| compound | symmetry | method | result |
|---|---|---|---|
| CaNbN2 | R-3m, no. 166 | r2SCAN | G 147 GPa; Young's modulus of elasticity 357 GPa; Poisson's ratio 0.21; crystallographic density D$_x$ 5.53 g/cc; inverse volume compressibility 206 GPa; elastic anisotropy (universal index) 0.09 |
| CrFeTeO$_6$ | #102 | r2SCAN+U | elastic modulus c$_{11}$ 274 GPa; elastic modulus c$_{12}$ 182 GPa; elastic modulus c$_{13}$ 145 GPa; elastic modulus c$_{33}$ 436 GPa; elastic modulus c$_{44}$ 114 GPa; elastic modulus c$_{66}$ 203 GPa |
| NiHgAgF$_6$ | #15 | r2SCAN+U shifted to the HSE06 gap | index of refraction along b at a wavelength of 589 nm 1.88; n(589 nm) nearly ⊥ ab 1.96; principal refractive index at 589 nm (6° from a) 2.20 |
| AlNiRh$_2$ | #123 | r2SCAN | worst-axis ρ$_{0λ}$ 20.1 ×10⁻¹⁶ Ω m² |
| USr$_2$CsO$_5$ | #71 | HSE06 | calculated bandgap 3.74 eV |
| Ta$_4$AmO$_{11}$ | #182 | r2SCAN | number of electrons in occupied 2p states per O atom 4.9; occupied O 2p band center relative to the Fermi level -6.35 eV |
| DyZn12 | I4/mmm | r2SCAN | mean imaginary part of the interband dielectric function from 800 to 2500 nm 43 |
| KBr·H$_2$O | #51 | r2SCAN+rVV10 | average K Bader charge 0.86 e; average O Bader charge -1.25 e; average H Bader charge 0.59 e; average Br Bader charge -0.79 e |